O-doped wurtzite AlN with O on 6.25% of anion sites and charge-compensating vacancies on 2.08% of cation sites, (0001) film at +3% biaxial strain, Al47N45O3 cell, single domain by r2SCAN+rVV10 -> clamped-ion piezoelectric constant e33 -0.26 C/m², internal-strain part of the piezoelectric constant e33 2.40 C/m², clamped-ion elastic constant C33 402 GPa